## rock-salt LiCl (space group Fm-3m, cubic)
DFT (r2SCAN) results
single-axis rms displacement u_rms (Li, 298 K): 0.162 Å
single-axis rms displacement u_rms (Cl, 298 K): 0.116 Å

## Na3MoCl6 (space group P-31c, trigonal)
r²SCAN+U+rVV10 results
single-axis rms displacement u_rms (Na, 298 K): 0.162 Å
single-axis rms displacement u_rms (Mo, 298 K): 0.126 Å
single-axis rms displacement u_rms (Cl, 298 K): 0.159 Å